Q: What does DFT-r2SCAN give for a (010)-oriented surface of sillimanite (Al2SiO5) (Pnma, orthorhombic)?
A: The IP is 8.25 eV.

Q: What does r2SCAN+rVV10 give for the (11-2) surface of Cu2HgSiTe3S (Cm)?
A: The semilocal EA is 4.47 eV and the VBM depth below vacuum (semi-local functional) is 4.80 eV.

Q: What does DFT-r2SCAN give for Co7Zn2 (C2/m, monoclinic)?
A: The incompressibility is 184 GPa.

Q: What does DFT-r2SCAN give for BaPd2Zn2 (I4/mmm)?
A: The average volume per atom is 21.2 Å³/atom.

Task: estimate the DFT-r2SCAN result for the (10-3) surface of Zr2Se3S3 (P21/m).
Answer: surface formation energy 0.19 J/m²

Task: estimate the DFT-HSE06 result for Cu2BeSiSeS3 (Pc, monoclinic).
Answer: theoretical E_gap 3.17 eV

As measured, Nb (Im-3m) has a density of 8.57 g/cm³ (bc cubic, 293 K) and a cohesive energy of 173 kcal/mol, or 7.5 eV per atom (heat of atomisation).
Q: What does DFT-r2SCAN give for Nb (niobium metal)?
A: The ρ is 8.57 g/cc, the cohesive energy Ec is 6.43 eV/atom and the N(EF) is 1.418 per eV per atom.

Task: estimate the DFT-r2SCAN result for the (105) surface of NiCu2Zn2 (I4/mmm) (no spin).
Answer: surface formation energy 1.44 J/m²